Calculated properties

With r2SCAN, we obtain for P substituting for Ga at the Ga core of a 30° Shockley partial in GaAs (gallium monoarsenide) in F-43m, cubic (Burgers vector 1/6⟨112⟩, line along ⟨110⟩, glide plane (111), core structure: glide set, with its core atoms paired along the line, one defect per 16.0 Å of line) (remark: this method missed its lab check in Si; includes the potential of a charged line, which depends on the cell) an E<sub>b</sub> to the dislocation (q = +2, E<sub>b</sub> > 0 attractive) of 1.63 eV and an E<sub>b</sub> to the dislocation (q = +1, E<sub>b</sub> > 0 attractive) of 1.46 eV.

Calculations on Ta substituting for Si at the C core of the Lomer edge dislocation in SiC (carborundum) in F-43m, cubic (Burgers vector 1/2⟨110⟩, line along ⟨110⟩, glide plane (001), core structure: 5/7 ring, one defect per 12.3 Å of line) with HSE06 on r2SCAN geometries (remark: the same calculation in r2SCAN missed its lab check in Si; the crystal between the cell's cores is strongly sheared) yield a binding energy to the dislocation (positive = attractive) at a Fermi level 0.34 eV above the VBM of 1.36 eV and a binding energy to the dislocation (positive = attractive) at a Fermi level 2.18 eV above the VBM of 1.62 eV.